Task: estimate the B3LYP-D4/C-PCM with no outer waters result for the aqueous [Cu(C<sub>2</sub>H<sub>5</sub>O<sub>7</sub>P<sub>2</sub>)(H<sub>2</sub>O)<sub>4</sub>]⁻ ion (distorted square pyramidal, doublet, ligand bound by 1 phosphoryl O, protonated at alcohol O and phosphoryl O; ligand, in any protonation state: 1-hydroxyethane-1,1-diphosphonate).
Answer: bond length from Cu to the ligand's phosphoryl O 1.934 Å, shortest copper–water bond length 2.004 Å and maximum Cu–O(water) bond length 2.273 Å